Computed values

Formula, Space group, System, Theory, Remark, Result
Mg3Cd2HgS6, P3m1, "Li substituting for Hg, 1 in 4", DFT (PBEsol), "doubtful: the moment doesn't fit the electron count, so bands are partly filled on this k-mesh", total magnetic moment per cell 0.555 Bohr magnetons; largest on-site spin moment 0.089 Bohr magnetons
Hg2Zn4SeTe5, P3m1, "neutral Te vacancy (site 1 of 5), 36-atom cell, from the pure elements", MACE-MPA-0 (machine-learned potential), -, formation energy 2.94 eV
Y2Rh3GaGe4, "P-4m2, No. 115", "indium incorporated on the gallium sublattice, site fraction 1/4", r2SCAN meta-GGA, -, "near-Fermi-level density of states (DOS, window half-width ≈ 0.4 eV) 0.434 states/eV per atom"
V2Mn3Al, "P4/mmm, No. 123", "nickel incorporated on the manganese sublattice (next to 6 Mn and 8 V), site fraction 1/12", DFT (PBEsol), -, cell length a 2.867 Å; cell length c 8.554 Å; mean distance between the dopant and its 14 nearest neighbours 2.651 Å; volumetric strain based on volume per atom -0.077 %
InSb2Se3, P-3m1, "neutral Sb vacancy (3-fold site), 48-atom cell", DFT-LDA, doubtful, total magnetic moment per cell 1 Bohr magnetons
RuPS, "P2_1/c, No. 14", "(001)-oriented surface, 10.8-Å-thick slab", DFT (PBEsol), -, ionization potential (IP) 5.25 eV
Ru5Co4Ni, "P4/m, No. 83", -, MACE-MPA-0 (machine-learned potential), -, average volume per atom 12.4 Å3/atom
PbVO3Cl, "Pnma, No. 62", "(001)-oriented surface, 10.7-Å-thick slab", r2SCAN meta-GGA, -, surface energy σ 0.25 J/m²
Au5SnAs2, "Immm, No. 71", -, DFT (PBEsol), -, cell length a 3.977 Å; lattice parameter b 5.580 Å; cell length c 14.01 Å; mass per unit volume 13.39 g/cm3; average nearest-neighbor distance ⟨dNN⟩ 2.679 Å; average distance between Au and its 9 nearest neighbours 2.868 Å
RhPtAl2, "Cmmm, No. 65", "neutral missing platinum atom, 32-atom host supercell", WC, -, "near-Fermi-level density of states (DOS, window half-width ≈ 0.4 eV) 0.325 states/eV per atom"
Ta2Mo3C2N3, P3m1, -, r2SCAN meta-GGA, doubtful, "near-Fermi-level density of states (DOS, window half-width ≈ 0.4 eV) 0.226 states/eV per atom"
elpasolite-type K2LiFeF6, -, "neutral missing lithium atom, 40-atom host supercell", DD-RSH-CAM, -, calculated max. energy gap near EF 8.658 eV; calculated highest occupied to lowest unoccupied eigenvalue gap 0.000 eV; total magnetic moment per cell 19 Bohr magnetons; largest on-site spin moment 4.495 Bohr magnetons